otherwise H-covered Si(110), band of the Ge-Si stretch of SiH3 bonded to Ge (mixed with the motion of the slab's own bonds; one mode per cell) at the reacting site after the step SiH4(g) → SiH3* + H* (at two bonded surface atoms (bare Ge and bare Ge)), 1.3 nm² cell; rev-vdW-DF2 (remark: the product may have lower forms); harmonic vibrational wavenumber ν̃: 327 cm^-1
hexagonal La2O3 (P-3m1), interstitial H, net spin 1 μB at charge 0 and 0 μB at charge -1, in a metastable form at charge 0; DD-r2SCAN (remark: one charge is never the lowest (negative U); the host also self-traps holes; such barriers missed their lab check, and real ones can be far lower); Marcus barrier for valence-band hole capture by the -1 charge state: 0.17 eV
Hf2PbC MAX phase; TASK (remark: not checked against measurements); resistivity–mean free path product for transport along a, constant-λ approximation: 9.73 ×10⁻¹⁶ Ω m²; ρ₀λ product along c (constant mean free path approximation): 42.4 ×10⁻¹⁶ Ω m²; ρλ averaged over directions at constant λ: 13.1 ×10⁻¹⁶ Ω m²
Mn on the Co site at the Σ11 (113)[1-10] symmetric tilt grain boundary of fluorite-structured CoSi2, solute coverage of 1.07 nm⁻²; PBEsol (remark: the functionals differ on the solute's moment); magnetic moment of the Mn solute: 0.93 Bohr magnetons
HfCpNCl2 adsorbed on Hf/N-terminated HfN(100); r2SCAN+rVV10//rev-vdW-DF2 (remark: the same calculation in rev-vdW-DF2 missed its lab check; the program warned about an electronic state); formation energy w.r.t. Hf(s) + CH4(g) + HCl(g) + NH3(g) + H2(g): -1.40 eV
aqueous Si–O hydrolysis (cluster: Si(OH)2F-OSiH3, model for: SiO2, reagent: H2O, assisting species: HF), associative pathway, 3 additional explicit waters, etchant concentration 1 mol/L; r2SCAN-D4/SMD//B3LYP-D4 (remark: this method missed its lab check); largest free energy barrier at 25 °C measured from the reactants or any preceding minimum: 58.1 kJ mol⁻¹; log10 of the reaction rate per bond in 1/s from the Eyring equation at 25 °C with 1 M etchant: 2.6
a-InGaZnO4 model prepared by cooling at 270 K/ps, In atom (bonded to 5 O; 3.90 Å from the defect) at interstitial H (charge -1; as H on metal; nearest metals Zn at 1.6 Å, Zn at 1.8 Å, In at 2.7 Å, Zn at 3.2 Å and Zn at 3.6 Å); r²SCAN (remark: not checked against measurements; a learned potential made the glass; the structure isn't a minimum in HSE06; usually not the lowest form at this charge; without the cell's charged background, about 0.2 eV higher per unit of positive charge; with the core hole its sign may differ); initial-state contribution to the In 1s binding energy shift from the average over In atoms in the defect-free film: -0.26 eV; In 1s binding energy shift without final-state effects, relative to the same atom in the absence of the defect: -0.37 eV
Cu(111) (clean surface), Hf(NO3)4 adsorbed, supercell area of 0.88 nm²; transition-state theory on optB88-vdW//r2SCAN+rVV10 (remark: not checked against measurements; the adsorbed molecule has a nearly broken bond); Arrhenius E_des for intact molecular desorption at 250 °C: 1.01 eV; 150 °C rate constant for desorption as the intact molecule, as log10(k/s⁻¹): 6.3; 250 °C rate constant for desorption as the intact molecule, as log10(k/s⁻¹): 8.6; 350 °C rate constant for desorption as the intact molecule, as log10(k/s⁻¹): 10.2; 450 °C rate constant for desorption as the intact molecule, as log10(k/s⁻¹): 11.2
reaction AlH2(Cp)* → AlH2* + (Cp)* on Al/Rh-terminated RhAl(110); harmonic transition-state theory on RPBE//rev-vdW-DF2; log10 k_f(200 °C) in s⁻¹: 11.0; log10 k_f(300 °C) in s⁻¹: 11.5; log10 k_f(400 °C) in s⁻¹: 11.9; log10 of the reverse reaction rate per site in s⁻¹ at unit coverages and 300 °C: 9.8; reactive sticking coefficient at 300 °C (log10): 0.0
bare monoclinic HfO2(-111), one impact of a neutral 25 eV H atom, incident along the normal, aimed at a point 0.1 Å from the highest Hf atom, on a line that passes 1.69 Å from O at the top and 0.10 Å from Hf 0.9 Å below the top, slab at 0 K, depths below the host's highest atom, negative above it; r2SCAN molecular dynamics (remark: one trajectory, not a mean); projectile depth position (t = 5.7 fs): -0.20 Å; projectile depth position (t = 6.6 fs): -0.81 Å; projectile depth position (t = 7.6 fs): -1.40 Å; projectile depth position (t = 8.5 fs): -2.00 Å; projectile depth position (t = 9.4 fs): -2.60 Å
an O vacancy near the interface of monoclinic HfO2(001) on amorphous SiO2, 3.5 Å into the amorphous SiO2 from interface 2, at a site bonded to 2 Si; r²SCAN (remark: one site in one model; includes a wider rearrangement of the stack; the same calculation in HSE06 missed its lab check); effective correlation energy U_eff at charge state +1: -1.53 eV
hydroxylated monoclinic ZrO2(-111), with 4.5 bridging OH per nm², bis(ethylcyclopentadienyl)ruthenium adsorbed on a full inhibitor layer of trimethoxy(propyl)silane (bound by Si(nPr)(OMe)3 + H* → SiC5H13O2* + CH4O; 2.3 per nm²), less one molecule per cell,, 1.33 nm² cell; rev-vdW-DF2//r2SCAN+rVV10 (remark: not checked against measurements); non-dissociative adsorption energy (negative if bound): -1.02 eV
CuAl2 (I4/mcm, no. 140), B at a vacancy trap on the Cu sublattice, B adjacent to 2 Cu and 8 Al; r²SCAN; partial charge on boron from Bader analysis: -2.13 e; volume of the B atom's Bader basin: 18.1 Å³
aqueous cleavage of the Y-O bond of Y(OH)2(H2O)-OSi(OH)3 (a cluster model of a silicate of Y) by water, +3 explicit H2O, pure H2O, hydrolysis; PBE0-D3(BJ)/SMD//B3LYP-D4 (remark: this method missed its lab check; includes the metal's uptake of water; the metal may hold too few waters; forms with a further bridge, which can be much lower, were left out); ΔG(separated reactants → reactant complex) at 25 °C: -35.9 kJ mol⁻¹; ΔG_TS relative to the free reactants for Y–O bond scission at 25 °C: 2.2 kJ mol⁻¹; relative Gibbs energy of the post-reaction complex (25 °C, separated reactants as zero): -20.6 kJ mol⁻¹
β-Si3N4, Pt interstitial, charge +1, spin 1/2, about Ci symmetry, nucleus: Si with 4 N at 1.73 to 1.78 Å, 3.45 Å from the atom with the most spin, mean of 4 alike; r2SCAN on HSE06 geometries (remark: the isotropic part lacks core polarization); ²⁹Si a_iso: 2.63 MHz; silicon-29 dipolar hyperfine coupling constant (A∥ − A_iso)/2: 0.31 MHz
OH-terminated amorphous Al2O3 (7.2 OH nm⁻²), reaction OH* + PhCOOH → C7H5O2* + H2O (PhCOOH = benzoic acid), supercell area of 1.11 nm²; HSE06-D3(BJ)//r2SCAN+rVV10 (remark: not checked against measurements; one patch of a glass that a learned potential made; the slab has a lower form); ΔE, separated reactants → adsorbed products: -1.24 eV